{"formula": "Ca8Mg2Rh", "case": "(001)-oriented film, ~13 Å thick, indexed on the ordered crystal's axes, outermost Ca replaced by Sr", "xc": "GGA-PBEsol", "WF [eV]": 2.74}
{"formula": "Zr4TiZn5(101) surface", "sg": "P4/mmm", "case": "12.7 Å thick", "xc": "GGA-PBEsol", "WF [eV]": 4.00}
{"formula": "Ca2PtAu(110) surface", "sg": "P4/mmm", "case": "5.0 Å thick", "xc": "GGA-PBEsol", "WF [eV]": 2.72}
{"formula": "AgCu3Al3(11-20) surface", "sg": "R3m", "case": "4.1 Å thick", "xc": "r²SCAN", "remark": "doubtful: the cells may differ in a second way, such as a distortion that only some of them made, so their differences needn't come from the stated change", "WF [eV]": 4.41}
{"formula": "NbMoRuC(11-20) surface", "sg": "P-6m2", "case": "6.0 Å thick", "xc": "vdW-DF3-opt1", "WF [eV]": 4.33}
{"formula": "Nb3Ge2", "sg": "P4/mbm", "case": "(100) surface, 6.8 Å film", "xc": "r²SCAN", "WF [eV]": 4.28}
{"formula": "CaLa4Au5", "sg": "P4/mmm", "case": "(101) surface, 10.8 Å film", "xc": "GGA-PBEsol", "WF [eV]": 3.37}
{"formula": "Y4CN", "sg": "Imma", "case": "(110) surface, 7.5 Å film", "xc": "GGA-PBEsol", "WF [eV]": 2.70}
{"formula": "CaAu3Zn3", "case": "(0001)-oriented film, ~10 Å thick, indexed on the ordered crystal's axes, outermost Ca replaced by Ba", "xc": "HSE06", "WF [eV]": 2.34}
{"formula": "Zr2Ta2MoC5(010) surface", "sg": "Imm2", "case": "6.8 Å thick", "xc": "HISS", "WF [eV]": 3.40}
{"formula": "CaZnIn4(110) surface", "sg": "Cmcm", "case": "4.3 Å thick", "xc": "HISS", "remark": "doubtful", "WF [eV]": 4.06}
{"formula": "Mg2LaY2", "sg": "Cmcm", "case": "(001) surface, 11.0 Å film", "xc": "mBEEF", "WF [eV]": 3.41}
{"formula": "Ru2NiCu(110) surface", "sg": "P4/mmm", "case": "3.6 Å thick", "xc": "r2SCAN+rVV10", "WF [eV]": 4.84}
{"formula": "Mg4Ir2GeSi(11-20) surface", "sg": "P-6m2", "case": "6.3 Å thick", "xc": "r2SCAN+SOC", "WF [eV]": 4.13}
{"formula": "Zr5CN4(010) surface", "sg": "Immm", "case": "4.6 Å thick", "xc": "GGA-PBEsol", "WF [eV]": 2.43}
{"formula": "Ca5Zn4Ga", "sg": "P4/mmm", "case": "(101) surface, 3.5 Å film", "xc": "GGA-PBEsol", "WF [eV]": 3.12}
{"formula": "TaSeTe", "sg": "P3m1", "case": "freestanding sheet, 4 layers thick", "xc": "TM", "remark": "doubtful", "WF [eV]": 4.76}
{"formula": "WMoIrAg", "case": "(001)-oriented film, ~10 Å thick, indexed on the ordered crystal's axes, outermost Mo replaced by Ta", "xc": "LDA", "WF [eV]": 4.20}
{"formula": "Au4Si(110) surface", "sg": "I-42m", "case": "8.0 Å thick", "xc": "GGA-PBEsol", "WF [eV]": 4.59}
{"formula": "ZrPtSi", "sg": "P63mc", "case": "(10-10) surface, 14.6 Å film", "xc": "HSE12s", "WF [eV]": 4.95}
{"formula": "Hf4IrAs(101) surface", "sg": "P4/mcc", "case": "8.4 Å thick", "xc": "r2SCAN+rVV10", "remark": "doubtful: the differences between the cells may be largely numerical noise or rounding", "WF [eV]": 3.87}
{"formula": "Ir6Al2B", "case": "(111)-oriented film, ~9 Å thick, indexed on the ordered crystal's axes, outermost Al replaced by Ga", "xc": "GGA-PBEsol", "WF [eV]": 5.41}
{"formula": "TiCoAl(110) surface", "sg": "Cmcm", "case": "10.9 Å thick", "xc": "LDA", "WF [eV]": 3.22}
{"formula": "Sc4PtCu2Ga", "sg": "R-3m", "case": "(10-10) surface, 4.0 Å film", "xc": "HSE06", "WF [eV]": 3.26}
{"formula": "NiHfAs2", "case": "(100)-oriented film, ~10 Å thick, indexed on the ordered crystal's axes, outermost As replaced by Sb", "xc": "GGA-PBEsol", "WF [eV]": 4.28}
{"formula": "SrPt2In2(110) surface", "sg": "C2/m", "case": "12.1 Å thick", "xc": "WC", "WF [eV]": 4.18}
{"formula": "YbPtGe(010) surface", "sg": "Pnma", "case": "6.5 Å thick", "xc": "HISS", "WF [eV]": 3.92}
{"formula": "LaY2ScIn4(11-20) surface", "sg": "R-3m", "case": "13.1 Å thick", "xc": "vdW-DF3-opt1", "WF [eV]": 3.65}
{"formula": "In2S2Se", "case": "neutral sulfur vacancy (VS) in a sheet, 35 atoms per supercell", "xc": "LDA", "remark": "doubtful", "WF [eV]": 5.41}
{"formula": "Sc2O", "sg": "I41/amd", "case": "(110) surface, 10.8 Å film", "xc": "HSE06", "WF [eV]": 3.16}
{"formula": "YZnRhGe2(100) surface", "sg": "I-4m2", "case": "6.0 Å thick", "xc": "AM05", "WF [eV]": 3.90}
{"formula": "V5Mo2", "case": "(100)-oriented film, approximately 9 Å thick, {332} in cubic notation", "xc": "MS-PBEl", "WF [eV]": 3.74}